[r2SCAN] TaNi5Pt6 (space group Cmmm): plasma energy = 4.29 eV, root-mean-square Fermi velocity = 3.52 ×10⁵ m/s, ρλ = 11.2 ×10⁻¹⁶ Ω m², minimum plasma energy ħω_p = 4.03 eV, maximum plasma frequency = 4.45 eV, product of bulk resistivity and mean free path (ρ0λ) along the optimal axis = 10.5 ×10⁻¹⁶ Ω m²